When the reaction O-Si(OEt)3* + N2H4 → O-Si(OEt)2(NHNH2)* + EtOH (co-reactant's ligand exchange; following O-H* + Si(OEt)4 → O-Si(OEt)3* + EtOH; the grafted Si is bonded to one O of the surface) on α-cristobalite SiO$_{2}$(101) with a single-silanol surface concentration of 4.9 × 10¹⁴ cm⁻² (simulation cell of area 1.63 nm²) is calculated with HSE06-D3(BJ)//r²SCAN+rVV10 with a CCSD(T) cluster correction (remark: r2SCAN+rVV10 missed its lab check on barriers; a higher saddle may lie on the way), the activation barrier (from the adsorbed state) is 1.54 eV, the transition-state energy (relative to the separated reactants) is 0.67 eV, the reverse barrier (from the adsorbed products) is 0.68 eV and the overall barrier (largest rise from any state to a later one, desorption included) is 1.54 eV.

We ran ωB97M-V//r²SCAN+rVV10 with a CCSD(T) cluster correction on the etch step (*Ge)3GeBr + HF(g) → (*Ge)3GeF + HBr(g) (HF replacing Br) on (111) surface of germanium with one Br atop every top-layer Ge atom (cell area 1.25 nm²) (remark: r2SCAN+rVV10 missed its lab check on barriers; a higher saddle may lie on the way) and found that its activation barrier (from the adsorbed state) is 1.80 eV, its transition-state energy (relative to the separated reactants) is 1.63 eV and its reverse barrier (from the adsorbed products) is 1.28 eV.

When the reaction N-H* + YCp3 → N-Y(C5H5)2* + CpH (first ligand exchange) on β-Si3N4(0001) with 6.0 NH2 and 6.0 NH per nm² (1.50 nm² cell) is calculated with RPBE//r²SCAN+rVV10 (remark: r2SCAN+rVV10 missed its lab check on barriers), the activation barrier (from the adsorbed state) is 1.76 eV, the transition-state energy (relative to the separated reactants) is 2.60 eV, the reverse barrier (from the adsorbed products) is 1.00 eV and the overall barrier (largest rise from any state to a later one, desorption included) is 2.60 eV.

We ran HSE06-D3(BJ)//r²SCAN+rVV10 on the reaction Si-H* + Si(OEt)4 → Si-OEt* + SiH(OEt)3 (ligand's swap with surface hydrogen) on hydrogen-passivated Si(100)-2×1 surface with one H bonded to each dimer Si atom (simulation cell of area 1.18 nm²) (remark: not checked against measurements; a lower path may exist) and found that its activation barrier (from the adsorbed state) is 1.39 eV, its transition-state energy (relative to the separated reactants) is 0.68 eV, its reverse barrier (from the adsorbed products) is 0.88 eV and its overall barrier (largest rise from any state to a later one, desorption included) is 1.39 eV.